First-principles data

With ωB97M-V//ωB97X-D3(BJ), we obtain for gaseous CoClBr2 (name: dibromochlorocobalt) a contribution of cobalt 3d atomic orbitals to the molecular orbital holding the excess electron in the relaxed anion of 86 %, a contribution of bromine 4p atomic orbitals to the molecular orbital holding the excess electron in the relaxed anion of 12 % and an rms radius of the added electron's orbital at the anion equilibrium geometry of 1.2 angstrom.
Calculations on ring-opening reaction of cyclo[CCHCHCHCH]* to adsorbed CHCHCHCHC over Ir(111) with rev-vdW-DF2 yield a dTS(C–C) of the breaking bond of 2.00 angstrom, an abs(ν_imag) at the TS, rigid slab of 359 cm-1, a net QTAIM charge on the adsorbate in the transition state of -0.39 e and a ZPE(TS) − ZPE(reactant state) of -0.06 eV.
With DLPNO-CCSD(T)/CBS//B3LYP-D4 plus ωB97M-V/SMD solvation, we obtain for the HF-induced splitting of the Si–N bond in a water-solvated silicon nitride cluster (Si(NHSiH₃)₂(OH)-NHSiH₃) (plus 3 explicit H2O, etchant conc. 1 M, proceeding associatively) (remark: this method missed its lab check) a ΔG of the reactant complex vs. separated reactants (25 °C) of 37.2 kJ/mol, a Gibbs free energy of the first transition state (Si-F bond formation) relative to the separated reactants at 25 °C of 52.6 kJ/mol, a relative Gibbs energy of intermediate 1 (adduct, 25 °C, separated reactants = 0) of -6.6 kJ/mol, a free energy of intermediate 2 (an adduct) with respect to the isolated reactants at 25 °C of -4.2 kJ/mol, a free energy of the second transition state (Si–N bond breaking) relative to the isolated reactants at 25 °C of 4.7 kJ/mol and a free energy of the product complex with respect to the isolated reactants at 25 °C of -24.8 kJ/mol.
With LDA on r²SCAN+rVV10 geometries, we obtain for the 180° domain wall on the (213̄0) plane in wurtzite MgSe (kinked IDB*, kink spacing 2½ cells, migrating by kink motion, -3% biaxial strain perpendicular to the polar axis) (remark: not checked against measurements) a domain wall energy density of 120 mJ/m² and a domain-wall migration barrier per unit area of 83.9 mJ/m².